At the AM05 level, TiV3In2C2 [P3m1] shows a near-Fermi-level density of states (DOS, window half-width ≈ 0.2 eV) of 0.626 states/eV per atom. At the DFT-PBEsol level, cubic Laves phase PuNi2 (remark: doubtful) shows a near-Fermi-level density of states (DOS, window half-width ≈ 0.2 eV) of 2.343 states/eV per atom. At the PBEsol+SOC level, full-Heusler YPd2Sb shows a near-Fermi-level density of states (DOS, window half-width ≈ 0.2 eV) of 0.309 states/eV per atom and a mean Fermi velocity ⟨v_F⟩ of 5.510 10⁵ m/s. According to BEEF-vdW, YRu3B2 [No. 191] has a near-Fermi-level density of states (DOS, window half-width ≈ 0.2 eV) of 0.653 states/eV per atom. At the PBEsol+SOC level, Au [No. 63] shows a near-Fermi-level density of states (DOS, window half-width ≈ 0.2 eV) of 0.318 states/eV per atom, a mean Fermi velocity ⟨v_F⟩ of 11.67 10⁵ m/s, a G_Hill of 30.21 GPa, a polycrystalline Young's modulus (Hill) of 85.84 GPa, a Hill-averaged Poisson ratio of 0.420 and an aggregate compressional wave velocity V_P of 3.374 km/s. Experiment gives Au (Fm-3m) a Young's modulus of 80 GPa. Experiment gives Au (fcc, Fm-3m) a shear modulus of 28.5 GPa and a Poisson's ratio of 0.44. Experiment gives Au (phase not stated) a longitudinal speed of sound of 3.24 km/s (plate (bulk) velocity). At the SCAN+rVV10 level, Ba3Pb2Ge2 [No. 71] shows a near-Fermi-level density of states (DOS, window half-width ≈ 0.2 eV) of 0.573 states/eV per atom. At the MS-PBEl level, HfTaSe4 [No. 164] ((0001) biaxial strain, ε = +0.5%) shows a near-Fermi-level density of states (DOS, window half-width ≈ 0.2 eV) of 0.397 states/eV per atom. According to DFT (LDA), TiMo2Si3Ge3 [No. 5] (+2.4% [010] uniaxial strain) has a near-Fermi-level density of states (DOS, window half-width ≈ 0.2 eV) of 0.395 states/eV per atom, a ΔE vs. the undeformed cell of 7.406 meV atom⁻¹ and a σ (uniaxial, tension positive) of 6.763 GPa. At the OFR2 level, WAu3 [No. 59] (+0.75% [010] uniaxial strain) shows a near-Fermi-level density of states (DOS, window half-width ≈ 0.2 eV) of 1.071 states/eV per atom, a ΔE vs. the undeformed cell of 0.300 meV atom⁻¹ and a σ (uniaxial, tension positive) of 0.857 GPa. According to DFT-PBEsol, Ag2AuSb4 [No. 12] ((001) biaxial strain, ε = -0.5%) has a near-Fermi-level density of states (DOS, window half-width ≈ 0.2 eV) of 0.491 states/eV per atom, a ΔE vs. the undeformed cell of 0.342 meV atom⁻¹ and a ⟨σ_∥⟩ (tension positive) of -0.305 GPa. According to HISS, Ta2Au [No. 12] has a near-Fermi-level density of states (DOS, window half-width ≈ 0.2 eV) of 0.527 states/eV per atom. At the DFT (LDA) level, PbPtO4 [No. 10] shows a near-Fermi-level density of states (DOS, window half-width ≈ 0.2 eV) of 0.057 states/eV per atom.